Computed values

IrPtCoAl3 in P4mm, +1.6% uniaxial strain along [100] | PBE | density of states within about 0.2 eV of the Fermi level 0.420 states/eV per atom
Si5GeN8 in Cc | GFN1-xTB (tight binding) | hole mass (harmonic mean over directions) 2.429 m_e
HfZrS4, 2D sheet | PBEsol (remark: without LO-TO splitting) | highest zone-center phonon 335 cm⁻¹
SnPbSi2Ge4 in #42, (001) plane strained biaxially by -1.5% | PET-MAD-S 1.6 (machine-learned potential) | volume 25 Å³ per atom
HfMoN in #119 | PBEsol | volume 13 Å³ per atom
Hf3ZrO8 in #215 | LDA | electron effective mass 0.91 electron masses
PbGe9 in #160 | PBE | density of states within about 0.2 eV of the Fermi level 0.084 states/eV per atom
ZrTiWC in #187 | PBEsol | density 9.549 g/cm³ | mean distance to the nearest neighbour 2.346 Å | lattice constant a 3.020 Å | lattice constant c 14.75 Å | mean distance from the W site to its 12 nearest neighbours 2.994 Å
Ta3Ir2Co6Al in #8, P = 3 GPa | PBEsol | volume 13 Å³ per atom
CdSnO2, 2D sheet | PBE | calculated smallest direct gap 2.456 eV
BaB6 in #221 | PBE | lowest optical phonon at the zone centre (negative if imaginary) 184.1 cm⁻¹
NiAs-type SnCu in P63/mmc, -0.5% uniaxial strain along [0001] | r2SCAN | lowest optical phonon at the zone centre (negative if imaginary) 110.2 cm⁻¹
Ni6TlAlN2 in P4/mmm, +1.5% biaxial strain in the (001) plane | PBEsol | lattice constant a 3.839 Å | lattice constant c 7.496 Å | density 9.192 g/cm³ | mean distance to the nearest neighbour 2.048 Å | shortest distance from Al to its first shell of neighbours 2.572 Å | longest distance from Al to its first shell of neighbours 2.715 Å
Mo2S2SeTe in #156, (0001) plane strained biaxially by -2.4% | PET-OMat-S+D3(BJ) (machine-learned potential) | volume 19 Å³ per atom
Ni3Sn3Sb in #8 | vdW-DF2 | density of states within about 0.2 eV of the Fermi level 0.620 states/eV per atom
GeSiO4 in #65, (001) plane strained biaxially by +1% | PBEsol (remark: without LO-TO splitting) | highest zone-center phonon 852 cm⁻¹